DFT results

Task: estimate the PBEsol+D3 result for the magnesium phosphide (112̄0) surface [P3̄m1, trigonal] (10.3 Å thick).
Answer: ionization potential 4.2 eV

Task: estimate the DFT (LDA) result for the face-centered cubic iridium (001) surface (5.8 Å thick).
Answer: density of states within about 0.2 eV of the Fermi level 1.151 states/eV per atom

Task: estimate the PBE+D3 result for the (11-20) surface of SrAl2Si2 [P-3m1] (10.4 Å film).
Answer: ionization potential 3.6 eV

Task: estimate the HSE06@PBE result for a neutral Si antisite on the Ge site (Si(Ge)) in SnGeSi₆ [P4̄2m, tetragonal] (periodic cell with 32 atoms).
Answer: calculated widest gap near the Fermi level 0.690 eV and calculated gap between filled and empty levels 0.690 eV

Task: estimate the DFT-PBE result for the barium diselenide (010) surface [C2/c, monoclinic] (7.2 Å thick) (remark: doubtful: it includes the strain energy of another functional's geometry).
Answer: surface energy 0.6 J/m2

Task: estimate the DFT-PBEsol result for the FeNi (112̄0) surface [P6̄m2, hexagonal] (4.9 Å thick).
Answer: work function 4.4 eV

Q: What does r2SCAN+D3(BJ) give for the (100) surface of Ga4AlP5 [Imm2] (3.9 Å film)?
A: The ionization potential is 5.9 eV.

Task: estimate the PBE+D3(BJ) result for a neutral W vacancy (site 2 of 4) in W2S3Se [P3m1] (36-atom cell, from the pure elements).
Answer: formation energy 5.3 eV